Within DFT (PBEsol), the (0001) MgCu2Zn4 surface in #166 (18.5 Å slab) is found to have a density of states within about 0.2 eV of the Fermi level of 0.272 states/eV per atom.